Relaxed structures from a DFT study of the reaction SiMe3(NMe2) → SiMe3* + NMe2* (dissociative adsorption) on bare Co(0001)

They can include metastable forms and reference structures, such as a clean host or a free molecule. Learned potentials proposed many of the starting structures, and made any amorphous part.

A slab (C5Co64H15NSi, net moment 114.7 μB), relaxed in r2SCAN+rVV10 with the first 32 atoms held:
86
Lattice="9.8533 0 0 -4.9267 8.5332 0 0 0 25" pbc="T T F"
Co 0 1.422 6
Co 2.463 1.422 6
Co 4.927 1.422 6
Co 7.39 1.422 6
Co -1.232 3.555 6
Co 1.232 3.555 6
Co 3.695 3.555 6
Co 6.158 3.555 6
Co -2.463 5.689 6
Co 0 5.689 6
Co 2.463 5.689 6
Co 4.927 5.689 6
Co -3.695 7.822 6
Co -1.232 7.822 6
Co 1.232 7.822 6
Co 3.695 7.822 6
Co 1.232 0.711 8.001
Co 3.695 0.711 8.001
Co 6.158 0.711 8.001
Co 8.622 0.711 8.001
Co 0 2.844 8.001
Co 2.463 2.844 8.001
Co 4.927 2.844 8.001
Co 7.39 2.844 8.001
Co -1.232 4.978 8.001
Co 1.232 4.978 8.001
Co 3.695 4.978 8.001
Co 6.158 4.978 8.001
Co -2.463 7.111 8.001
Co 0 7.111 8.001
Co 2.463 7.111 8.001
Co 4.927 7.111 8.001
Co 2.461 1.431 10.048
Co 4.923 1.418 10.048
Co 6.159 3.561 10.05
Co 0.001 5.69 10.049
Co 3.695 7.828 10.049
Co -0.004 1.422 10.051
Co 7.387 1.426 10.066
Co -1.239 3.56 10.05
Co 1.225 3.557 10.056
Co 3.692 3.559 10.054
Co -2.471 5.717 10.104
Co 2.46 5.693 10.055
Co 4.921 5.69 10.057
Co -3.677 7.81 10.1
Co -1.265 7.808 10.114
Co 1.223 7.828 10.051
Co 1.224 0.725 11.963
Co 3.694 0.731 11.971
Co 6.158 0.715 11.985
Co 8.621 0.713 11.984
Co -0.005 2.847 11.983
Co 4.923 2.844 11.966
Co 7.387 2.848 11.982
Co 2.457 2.854 11.973
Co -1.226 4.969 11.965
Co 1.233 4.975 11.974
Co 3.687 4.979 11.975
Co 6.154 4.973 11.985
Co 0.014 7.108 11.971
Co 2.463 7.114 11.972
Co 4.921 7.118 11.978
Co -2.468 7.111 12.316
H 5.64 4.472 14.248
H 3.593 0.663 14.335
H -0.092 7.191 14.298
H 4.432 7.483 14.34
N -2.198 7.271 14.546
H 1.842 0.669 14.614
H -0.846 5.631 14.674
C 2.776 0.178 14.887
C -0.876 6.7 14.893
H 7.187 4.151 15.04
C 6.227 4.66 15.157
C 4.763 7.37 15.379
Si -3.474 6.469 15.557
H 4.791 8.368 15.823
H 3.986 6.796 15.894
H 2.971 0.334 15.958
H 5.69 4.174 15.978
H -0.632 6.866 15.951
C -2.957 6.582 17.359
H -2.102 5.945 17.593
H -2.727 7.596 17.689
H 6.058 6.23 17.967

A slab (C5Co64H15NSi, net moment 114.7 μB), relaxed in r2SCAN+rVV10 with the first 32 atoms held:
86
Lattice="9.8533 0 0 -4.9267 8.5332 0 0 0 25" pbc="T T F"
Co 0 1.422 6
Co 2.463 1.422 6
Co 4.927 1.422 6
Co 7.39 1.422 6
Co -1.232 3.555 6
Co 1.232 3.555 6
Co 3.695 3.555 6
Co 6.158 3.555 6
Co -2.463 5.689 6
Co 0 5.689 6
Co 2.463 5.689 6
Co 4.927 5.689 6
Co -3.695 7.822 6
Co -1.232 7.822 6
Co 1.232 7.822 6
Co 3.695 7.822 6
Co 1.232 0.711 8.001
Co 3.695 0.711 8.001
Co 6.158 0.711 8.001
Co 8.622 0.711 8.001
Co 0 2.844 8.001
Co 2.463 2.844 8.001
Co 4.927 2.844 8.001
Co 7.39 2.844 8.001
Co -1.232 4.978 8.001
Co 1.232 4.978 8.001
Co 3.695 4.978 8.001
Co 6.158 4.978 8.001
Co -2.463 7.111 8.001
Co 0 7.111 8.001
Co 2.463 7.111 8.001
Co 4.927 7.111 8.001
Co -0.003 1.417 10.05
Co 4.924 1.418 10.05
Co -1.241 3.559 10.048
Co 0.001 5.687 10.047
Co 4.92 5.686 10.049
Co 2.46 1.426 10.057
Co 7.386 1.422 10.067
Co 1.228 3.555 10.053
Co 3.692 3.555 10.055
Co 6.16 3.559 10.05
Co -2.467 5.723 10.113
Co 2.46 5.692 10.057
Co -3.674 7.813 10.104
Co -1.259 7.813 10.102
Co 1.226 7.826 10.051
Co 3.694 7.825 10.051
Co 1.224 0.717 11.983
Co 3.698 0.716 11.981
Co 6.155 0.711 11.985
Co 8.619 0.711 11.982
Co -0.004 2.845 11.967
Co 4.924 2.844 11.971
Co 7.387 2.843 11.985
Co 2.462 2.851 11.974
Co -1.22 4.966 11.967
Co 1.237 4.976 11.972
Co 3.687 4.978 11.976
Co 6.143 4.968 11.972
Co 0.011 7.11 11.963
Co 2.462 7.112 11.983
Co 4.911 7.111 11.966
Co -2.464 7.115 12.307
H 4.149 1.171 14.308
H 1.016 1.403 14.286
H 6.274 5.043 14.303
H -1.235 5.081 14.33
N -2.438 6.816 14.535
H -0.324 6.583 14.574
H 5.317 6.491 14.663
C -1.222 6.039 14.869
C 6.251 5.973 14.888
H 0.023 0.235 15.162
C 0.946 0.816 15.211
C 4.026 0.765 15.32
Si -2.467 8.324 15.547
H 4.926 0.194 15.555
H 6.266 5.689 15.949
H -1.172 5.807 15.942
H 0.841 1.536 16.03
H 3.99 1.625 15.998
C -2.555 7.816 17.354
H -3.502 7.34 17.614
H -1.744 7.156 17.667
H 2.449 0.192 17.956

A slab (C5Co64H15NSi, net moment 114.6 μB), relaxed in r2SCAN+rVV10 with the first 32 atoms held:
86
Lattice="9.8533 0 0 -4.9267 8.5332 0 0 0 25" pbc="T T F"
Co 0 1.422 6
Co 2.463 1.422 6
Co 4.927 1.422 6
Co 7.39 1.422 6
Co -1.232 3.555 6
Co 1.232 3.555 6
Co 3.695 3.555 6
Co 6.158 3.555 6
Co -2.463 5.689 6
Co 0 5.689 6
Co 2.463 5.689 6
Co 4.927 5.689 6
Co -3.695 7.822 6
Co -1.232 7.822 6
Co 1.232 7.822 6
Co 3.695 7.822 6
Co 1.232 0.711 8.001
Co 3.695 0.711 8.001
Co 6.158 0.711 8.001
Co 8.622 0.711 8.001
Co 0 2.844 8.001
Co 2.463 2.844 8.001
Co 4.927 2.844 8.001
Co 7.39 2.844 8.001
Co -1.232 4.978 8.001
Co 1.232 4.978 8.001
Co 3.695 4.978 8.001
Co 6.158 4.978 8.001
Co -2.463 7.111 8.001
Co 0 7.111 8.001
Co 2.463 7.111 8.001
Co 4.927 7.111 8.001
Co -0.006 1.425 10.058
Co 2.459 1.426 10.06
Co 4.922 1.424 10.06
Co 7.386 1.424 10.063
Co -1.236 3.563 10.066
Co 1.228 3.557 10.061
Co 3.69 3.557 10.063
Co 6.154 3.556 10.056
Co -2.463 5.696 10.079
Co -0.007 5.688 10.069
Co 2.458 5.692 10.06
Co 4.92 5.692 10.055
Co -3.694 7.822 10.068
Co -1.242 7.822 10.071
Co 1.228 7.825 10.058
Co 3.69 7.826 10.061
Co 1.225 0.722 11.98
Co 3.696 0.719 11.98
Co 6.155 0.711 11.988
Co 8.618 0.713 11.99
Co 0.001 2.842 11.984
Co 2.459 2.847 11.988
Co 4.922 2.846 11.986
Co 7.386 2.84 11.979
Co -1.233 4.974 12.015
Co 1.235 4.979 11.983
Co 3.689 4.981 11.983
Co 6.145 4.973 11.969
Co -2.472 7.118 12.029
Co 0.007 7.117 11.978
Co 2.459 7.113 11.99
Co 4.915 7.115 11.978
H -2.762 7.098 14.013
H -1.444 4.8 14.184
H 5.632 3.412 14.455
H 4.296 6.281 14.86
C -2.574 7.115 15.135
C -1.421 5.033 15.286
H -1.613 7.624 15.263
C 5.662 3.331 15.549
H -0.486 5.576 15.461
H -3.373 7.732 15.544
N -2.564 5.801 15.682
H 6.468 2.639 15.803
H -1.38 4.072 15.799
H 4.721 2.872 15.865
C 4.377 6.084 15.935
H 3.463 5.564 16.236
Si 5.856 5.018 16.327
H 4.391 7.046 16.453
C 6.052 4.821 18.175
H 6.944 4.238 18.416
H 5.192 4.306 18.611
H 6.148 5.792 18.666

A slab (C5Co64H15NSi, net moment 114.7 μB), relaxed in r2SCAN+rVV10 with the first 32 atoms held:
86
Lattice="9.8533 0 0 -4.9267 8.5332 0 0 0 25" pbc="T T F"
Co 0 1.422 6
Co 2.463 1.422 6
Co 4.927 1.422 6
Co 7.39 1.422 6
Co -1.232 3.556 6
Co 1.232 3.556 6
Co 3.695 3.556 6
Co 6.158 3.556 6
Co -2.463 5.689 6
Co 0 5.689 6
Co 2.463 5.689 6
Co 4.927 5.689 6
Co -3.695 7.822 6
Co -1.232 7.822 6
Co 1.232 7.822 6
Co 3.695 7.822 6
Co 1.232 0.711 8.001
Co 3.695 0.711 8.001
Co 6.158 0.711 8.001
Co 8.622 0.711 8.001
Co 0 2.844 8.001
Co 2.463 2.844 8.001
Co 4.927 2.844 8.001
Co 7.39 2.844 8.001
Co -1.232 4.978 8.001
Co 1.232 4.978 8.001
Co 3.695 4.978 8.001
Co 6.158 4.978 8.001
Co -2.463 7.111 8.001
Co 0 7.111 8.001
Co 2.463 7.111 8.001
Co 4.927 7.111 8.001
Co 2.457 1.43 10.05
Co -1.241 3.561 10.05
Co 4.917 5.689 10.047
Co 1.222 7.828 10.05
Co 3.695 7.829 10.047
Co -0.004 1.419 10.051
Co 4.922 1.422 10.05
Co 7.384 1.426 10.066
Co 1.225 3.558 10.055
Co 3.692 3.557 10.056
Co 6.157 3.559 10.051
Co -2.466 5.718 10.102
Co -0.003 5.691 10.057
Co 2.457 5.692 10.053
Co -3.67 7.809 10.112
Co -1.257 7.81 10.103
Co 1.224 0.73 11.973
Co 3.696 0.725 11.966
Co 6.154 0.715 11.98
Co 8.615 0.715 11.984
Co -0.006 2.848 11.972
Co 4.923 2.846 11.983
Co 7.386 2.848 11.985
Co 2.462 2.852 11.976
Co -1.236 4.975 11.98
Co 1.232 4.975 11.975
Co 3.685 4.974 11.972
Co 6.146 4.969 11.965
Co 0.003 7.115 11.983
Co 2.46 7.115 11.966
Co 4.906 7.106 11.966
Co -2.466 7.114 12.315
H 1.142 0.555 14.304
H -1.269 4.381 14.347
H 0.686 6.948 14.259
H 5.002 6.993 14.341
H 5.905 5.487 14.59
N -2.757 7.25 14.551
H 2.864 0.723 14.694
C 1.966 0.14 14.902
C 5.842 6.537 14.883
H 0.151 8.455 15.011
C 0.216 7.374 15.155
C -1.35 4.724 15.386
Si -1.411 6.573 15.561
H -2.223 4.234 15.825
H -0.462 4.355 15.908
H 1.69 0.257 15.959
H 5.611 6.603 15.955
H 0.906 7.191 15.986
C -1.774 6.966 17.361
H -1.667 8.028 17.588
H -2.763 6.644 17.692
H -1.042 6.431 17.974

A slab (C5Co64H15NSi, net moment 114.7 μB), relaxed in r2SCAN+rVV10 with the first 32 atoms held:
86
Lattice="9.8533 0 0 -4.9267 8.5332 0 0 0 25" pbc="T T F"
Co 0 1.422 6
Co 2.463 1.422 6
Co 4.927 1.422 6
Co 7.39 1.422 6
Co -1.232 3.555 6
Co 1.232 3.555 6
Co 3.695 3.555 6
Co 6.158 3.555 6
Co -2.463 5.689 6
Co 0 5.689 6
Co 2.463 5.689 6
Co 4.927 5.689 6
Co -3.695 7.822 6
Co -1.232 7.822 6
Co 1.232 7.822 6
Co 3.695 7.822 6
Co 1.232 0.711 8.001
Co 3.695 0.711 8.001
Co 6.158 0.711 8.001
Co 8.622 0.711 8.001
Co 0 2.844 8.001
Co 2.463 2.844 8.001
Co 4.927 2.844 8.001
Co 7.39 2.844 8.001
Co -1.232 4.978 8.001
Co 1.232 4.978 8.001
Co 3.695 4.978 8.001
Co 6.158 4.978 8.001
Co -2.463 7.111 8.001
Co 0 7.111 8.001
Co 2.463 7.111 8.001
Co 4.927 7.111 8.001
Co -0.001 1.423 10.046
Co 1.226 3.552 10.04
Co -0.008 5.691 10.044
Co 1.226 7.829 10.043
Co 3.696 7.828 10.039
Co 2.478 1.415 10.07
Co 4.907 1.425 10.083
Co 7.382 1.432 10.051
Co -1.244 3.559 10.051
Co 3.696 3.563 10.068
Co 6.15 3.561 10.07
Co -2.476 5.706 10.084
Co 2.468 5.686 10.065
Co 4.92 5.685 10.067
Co -3.682 7.812 10.073
Co -1.245 7.828 10.121
Co 1.189 0.737 11.949
Co 6.156 0.722 11.958
Co 8.606 0.709 11.967
Co 4.923 2.837 12.038
Co 7.387 2.847 11.984
Co -0.008 2.86 11.967
Co 2.456 2.85 11.955
Co -1.245 4.978 11.959
Co 1.242 4.967 11.957
Co 3.713 4.968 12.039
Co 6.162 4.985 12.037
Co 0.057 7.078 11.975
Co 2.478 7.107 11.956
Co 4.918 7.113 11.958
Co 3.671 0.709 12.13
Co -2.477 7.137 12.143
N -1.825 8.178 13.739
H 0.013 7.097 14.023
H 1.266 0.702 14.073
Si 4.971 4.254 14.171
C 2.105 0.256 14.629
H 4.331 1.825 14.577
C -0.8 7.576 14.599
H -3.287 6.143 14.701
H -2.46 4.586 14.803
H 2.525 4.57 14.786
H 3.359 6.129 14.759
H 6.052 2.09 14.858
C 5.06 2.532 14.969
C 3.469 5.072 15.008
C 6.453 5.103 14.999
H 2.55 1.054 15.237
H -1.231 6.795 15.238
H -0.325 8.33 15.239
H -3.251 8.046 15.312
H 4.861 2.68 16.039
H 3.653 4.993 16.088
H 6.257 5.068 16.079

A slab (C5Co64H15NSi, net moment 114.7 μB), relaxed in r2SCAN+rVV10 with the first 32 atoms held:
86
Lattice="9.8533 0 0 -4.9267 8.5332 0 0 0 25" pbc="T T F"
Co 0 1.422 6
Co 2.463 1.422 6
Co 4.927 1.422 6
Co 7.39 1.422 6
Co -1.232 3.555 6
Co 1.232 3.555 6
Co 3.695 3.555 6
Co 6.158 3.555 6
Co -2.463 5.689 6
Co 0 5.689 6
Co 2.463 5.689 6
Co 4.927 5.689 6
Co -3.695 7.822 6
Co -1.232 7.822 6
Co 1.232 7.822 6
Co 3.695 7.822 6
Co 1.232 0.711 8.001
Co 3.695 0.711 8.001
Co 6.158 0.711 8.001
Co 8.622 0.711 8.001
Co 0 2.844 8.001
Co 2.463 2.844 8.001
Co 4.927 2.844 8.001
Co 7.39 2.844 8.001
Co -1.232 4.978 8.001
Co 1.232 4.978 8.001
Co 3.695 4.978 8.001
Co 6.158 4.978 8.001
Co -2.463 7.111 8.001
Co 0 7.111 8.001
Co 2.463 7.111 8.001
Co 4.927 7.111 8.001
Co 4.918 1.429 10.048
Co 7.392 1.428 10.05
Co -1.235 3.555 10.05
Co 1.23 3.563 10.049
Co 4.928 5.694 10.05
Co -1.23 7.823 10.046
Co 0.017 1.41 10.103
Co 2.43 1.409 10.114
Co 3.691 3.553 10.051
Co 6.156 3.559 10.067
Co -2.47 5.693 10.051
Co -0.005 5.69 10.056
Co 2.461 5.692 10.056
Co 1.23 7.826 10.053
Co 3.689 7.824 10.057
Co -3.701 7.851 10.102
Co 3.71 0.706 11.967
Co 6.155 0.715 11.966
Co 8.614 0.716 11.984
Co 4.926 2.848 11.985
Co 7.389 2.848 11.981
Co -0.008 2.858 11.966
Co 2.464 2.864 11.974
Co -1.236 4.98 11.982
Co 1.226 4.985 11.976
Co 3.694 4.982 11.972
Co 6.155 4.982 11.985
Co -2.458 7.102 11.963
Co 0.003 7.108 11.971
Co 2.457 7.11 11.976
Co 4.925 7.108 11.981
Co 1.229 0.712 12.312
H 3.603 0.6 14.333
H 7.916 0.55 14.27
H 2.517 2.687 14.304
H 4.88 6.5 14.338
N 1.507 0.837 14.546
H -2.212 7.619 14.584
H 0.795 2.836 14.697
C 2.769 0.136 14.876
C 1.699 2.262 14.902
H 8.446 2.036 15.065
C 8.388 0.951 15.176
C 5.029 6.834 15.371
Si 0.168 0.149 15.558
H 5.928 6.34 15.748
H 3.001 0.205 15.948
H 4.177 6.46 15.948
H 7.703 0.738 16.004
H 1.975 2.377 15.959
C 0.541 0.527 17.36
H 0.444 1.588 17.594
H 1.529 0.196 17.686
H 4.733 8.528 17.971

A slab (C5Co64H15NSi, net moment 114.7 μB), relaxed in r2SCAN+rVV10 with the first 32 atoms held:
86
Lattice="9.8533 0 0 -4.9267 8.5332 0 0 0 25" pbc="T T F"
Co 0 1.422 6
Co 2.463 1.422 6
Co 4.927 1.422 6
Co 7.39 1.422 6
Co -1.232 3.555 6
Co 1.232 3.555 6
Co 3.695 3.555 6
Co 6.158 3.555 6
Co -2.463 5.689 6
Co 0 5.689 6
Co 2.463 5.689 6
Co 4.927 5.689 6
Co -3.695 7.822 6
Co -1.232 7.822 6
Co 1.232 7.822 6
Co 3.695 7.822 6
Co 1.232 0.711 8.001
Co 3.695 0.711 8.001
Co 6.158 0.711 8.001
Co 8.622 0.711 8.001
Co 0 2.844 8.001
Co 2.463 2.844 8.001
Co 4.927 2.844 8.001
Co 7.39 2.844 8.001
Co -1.232 4.978 8.001
Co 1.232 4.978 8.001
Co 3.695 4.978 8.001
Co 6.158 4.978 8.001
Co -2.463 7.111 8.001
Co 0 7.111 8.001
Co 2.463 7.111 8.001
Co 4.927 7.111 8.001
Co 4.917 1.424 10.05
Co 7.391 1.425 10.048
Co -1.237 3.554 10.047
Co -2.471 5.692 10.047
Co 4.927 5.694 10.047
Co 0.023 1.409 10.105
Co 2.438 1.415 10.107
Co 1.229 3.562 10.053
Co 3.689 3.552 10.05
Co 6.153 3.556 10.063
Co -0.007 5.691 10.06
Co 2.459 5.691 10.056
Co -1.231 7.823 10.052
Co 1.227 7.824 10.057
Co 3.686 7.821 10.051
Co -3.699 7.857 10.11
Co 3.694 0.709 11.983
Co 6.154 0.716 11.97
Co 8.604 0.711 11.971
Co 4.923 2.843 11.976
Co 7.389 2.848 11.981
Co -0.005 2.857 11.965
Co 2.459 2.854 11.985
Co -1.236 4.976 11.982
Co 1.225 4.987 11.978
Co 3.695 4.977 11.967
Co 6.158 4.974 11.977
Co -2.454 7.102 11.964
Co 0 7.111 11.983
Co 2.453 7.108 11.979
Co 4.914 7.098 11.969
Co 1.227 0.712 12.318
H 4.221 0.406 14.347
H 8.708 0.552 14.291
H 3.004 3.366 14.315
H 5.061 7.112 14.311
N 0.962 0.52 14.533
H -3.04 7.137 14.579
H -0.427 2.128 14.676
C -0.372 1.059 14.886
C -3.982 7.61 14.862
H 1.381 3.626 14.96
C 2.344 3.153 15.166
C 3.854 0.464 15.378
Si 2.223 1.338 15.551
H -1.099 7.979 15.775
H 9.245 0.879 15.944
H 4.602 1.024 15.948
H -4.169 7.441 15.932
H 2.781 3.656 16.036
C 1.697 1.206 17.35
H 0.836 1.837 17.582
H 1.469 0.189 17.672
H 2.529 1.559 17.966

A slab (C5Co64H15NSi, net moment 114.6 μB), relaxed in r2SCAN+rVV10 with the first 32 atoms held:
86
Lattice="9.8533 0 0 -4.9267 8.5332 0 0 0 25" pbc="T T F"
Co 0 1.422 6
Co 2.463 1.422 6
Co 4.927 1.422 6
Co 7.39 1.422 6
Co -1.232 3.555 6
Co 1.232 3.555 6
Co 3.695 3.555 6
Co 6.158 3.555 6
Co -2.463 5.689 6
Co 0 5.689 6
Co 2.463 5.689 6
Co 4.927 5.689 6
Co -3.695 7.822 6
Co -1.232 7.822 6
Co 1.232 7.822 6
Co 3.695 7.822 6
Co 1.232 0.711 8.001
Co 3.695 0.711 8.001
Co 6.158 0.711 8.001
Co 8.622 0.711 8.001
Co 0 2.844 8.001
Co 2.463 2.844 8.001
Co 4.927 2.844 8.001
Co 7.39 2.844 8.001
Co -1.232 4.978 8.001
Co 1.232 4.978 8.001
Co 3.695 4.978 8.001
Co 6.158 4.978 8.001
Co -2.463 7.111 8.001
Co 0 7.111 8.001
Co 2.463 7.111 8.001
Co 4.927 7.111 8.001
Co 0.002 1.422 10.07
Co 2.455 1.422 10.07
Co 4.924 1.424 10.063
Co 7.386 1.424 10.056
Co -1.235 3.557 10.059
Co 1.229 3.559 10.06
Co 3.693 3.557 10.058
Co 6.154 3.556 10.06
Co -2.465 5.689 10.057
Co -0.003 5.69 10.063
Co 2.459 5.69 10.06
Co 4.923 5.696 10.066
Co -3.704 7.829 10.082
Co -1.233 7.824 10.056
Co 1.23 7.825 10.06
Co 3.695 7.82 10.069
Co 1.238 0.717 12.029
Co 3.703 0.714 11.981
Co 6.158 0.712 11.991
Co 8.61 0.717 11.977
Co 4.925 2.845 11.991
Co 7.389 2.843 11.986
Co -0.004 2.85 11.979
Co 2.465 2.854 11.98
Co -1.232 4.978 11.986
Co 1.232 4.98 11.985
Co 3.689 4.974 11.984
Co 6.156 4.97 11.976
Co -2.455 7.105 11.97
Co 0.003 7.114 11.985
Co 2.456 7.112 11.984
Co 4.922 7.106 12.019
H 1.507 0.631 14.026
H 5.087 6.928 14.161
H -1.495 5.855 14.475
C 1.278 0.687 15.136
H 0.327 1.224 15.216
H -2.757 4.913 15.27
C 5.005 7.163 15.259
H 4.066 7.712 15.383
H 4.295 0.063 15.467
C -1.904 5.572 15.453
H 2.077 1.29 15.564
N -3.721 7.92 15.717
H 4.926 6.198 15.764
H -1.137 4.986 15.968
Si -2.354 7.094 16.439
C -0.909 8.27 16.474
H -0.042 7.756 16.898
H 3.832 0.623 17.084
H 6.125 5.933 18.156
C -2.839 6.568 18.166
H -2.036 5.996 18.637
H -3.056 7.432 18.797

A slab (C5Co64H15NSi, net moment 114.7 μB), relaxed in r2SCAN+rVV10 with the first 32 atoms held:
86
Lattice="9.8533 0 0 -4.9267 8.5332 0 0 0 25" pbc="T T F"
Co 0 1.422 6
Co 2.463 1.422 6
Co 4.927 1.422 6
Co 7.39 1.422 6
Co -1.232 3.556 6
Co 1.232 3.556 6
Co 3.695 3.556 6
Co 6.158 3.556 6
Co -2.463 5.689 6
Co 0 5.689 6
Co 2.463 5.689 6
Co 4.927 5.689 6
Co -3.695 7.822 6
Co -1.232 7.822 6
Co 1.232 7.822 6
Co 3.695 7.822 6
Co 1.232 0.711 8.001
Co 3.695 0.711 8.001
Co 6.158 0.711 8.001
Co 8.622 0.711 8.001
Co 0 2.844 8.001
Co 2.463 2.844 8.001
Co 4.927 2.844 8.001
Co 7.39 2.844 8.001
Co -1.232 4.978 8.001
Co 1.232 4.978 8.001
Co 3.695 4.978 8.001
Co 6.158 4.978 8.001
Co -2.463 7.111 8.001
Co 0 7.111 8.001
Co 2.463 7.111 8.001
Co 4.927 7.111 8.001
Co -0.005 1.43 10.048
Co 7.385 1.419 10.047
Co 3.693 3.559 10.05
Co 6.149 3.561 10.05
Co 2.454 5.69 10.049
Co -1.241 7.828 10.049
Co 1.232 7.828 10.049
Co 2.459 1.421 10.051
Co 4.921 1.425 10.066
Co -1.238 3.559 10.053
Co 1.229 3.558 10.056
Co -2.466 5.691 10.057
Co -0.005 5.693 10.054
Co 4.925 5.717 10.103
Co -3.722 7.81 10.104
Co 3.72 7.807 10.113
Co 1.234 0.726 11.966
Co 3.69 0.712 11.985
Co 6.152 0.715 11.983
Co 8.615 0.732 11.967
Co 2.461 2.846 11.983
Co 4.922 2.846 11.981
Co 7.386 2.846 11.967
Co -0.001 2.854 11.972
Co -1.23 4.979 11.974
Co 1.224 4.974 11.974
Co 3.684 4.969 11.966
Co 6.155 4.973 11.983
Co -2.463 7.117 11.981
Co -0.006 7.114 11.97
Co 2.443 7.107 11.971
Co 4.923 7.112 12.314
H 8.708 0.677 14.329
H 6.611 4.455 14.276
H 2.541 7.223 14.302
H -1.9 7.263 14.323
N 4.646 7.288 14.548
H 0.607 0.687 14.598
H 3.282 5.658 14.681
C 9.528 0.196 14.88
C 3.321 6.726 14.896
H 5.062 4.174 15.075
C 6.032 4.665 15.184
C -2.298 7.336 15.343
Si 5.919 6.483 15.557
H -2.327 8.396 15.607
H 9.338 0.359 15.95
H 6.56 4.177 16.011
H -1.569 6.848 15.998
H 3.079 6.896 15.954
C 5.423 6.643 17.362
H 4.535 6.058 17.609
H 5.252 7.673 17.681
H -3.61 6.252 17.97
